Simulation summary

- single N-for-O substitution in a low-density model of amorphous InGaZnO4 at 4.75 g/cm³, at an O site originally bonded to Ga at 1.86 Å, Zn at 1.96 Å, Zn at 2.00 Å, Zn at 2.07 Å: DFT-HSE06 (remark: a learned potential made the glass; not checked against measurements, and a related check on crystals missed; the RPA puts such levels lower in energy; one site in one model) (+/-) defect level below the bottom of the conduction band 1.27 eV
- H interstitial in 3:1:2 (In:Ga:Zn) amorphous In-Ga-Zn oxide, 168-atom sample no. 1: HSE06 (relaxed in HSE06) (remark: a learned potential made the glass; not checked against measurements; the RPA puts such levels lower in energy) (+1/-1) transition level below the conduction band minimum (most stable site for each charge state, hydride only for charge -1) -1.09 eV, E_C − ε(+1/-1) with each charge state at its lowest-energy site -0.96 eV